calcium peroxide (space group I4/mmm); r²SCAN; computed bandgap: 3.62 eV
LiSrGa2AlN4 (space group P42/m); r²SCAN+rVV10; computed bandgap: 2.87 eV
Ir3Sn3Ge4 (space group Im-3m); HSE; computed bandgap: 0.00 eV
Na$_{2}$TaNbO$_{4}$ (space group P$\bar{6}$m2); HSE; computed bandgap: 2.02 eV
Zn2GeON2 (space group I-4m2); DD-RSH-CAM with spin-orbit coupling; computed bandgap: 2.98 eV
epsilon-FeSi-type nickel monosilicide; r²SCAN; computed bandgap: 0.00 eV [measured: NiSi (Pnma): band gap 0 eV (metallic, no gap)]
Sr$_{9}$Mg$_{4}$AgBi$_{9}$ (space group Pmc2$_{1}$); HSE; computed bandgap: 0.61 eV
AcZrNbO$_{6}$ (space group P$\bar{3}$1c); PBE0; computed bandgap: 6.19 eV